Calculated properties

According to SevenNet-0 (machine-learned potential), monoclinic K6H2ClF3 (Cm, No. 8) (remark: without LO-TO splitting) has a maximum zone-center phonon frequency (no LO-TO splitting) of 706 cm⁻¹.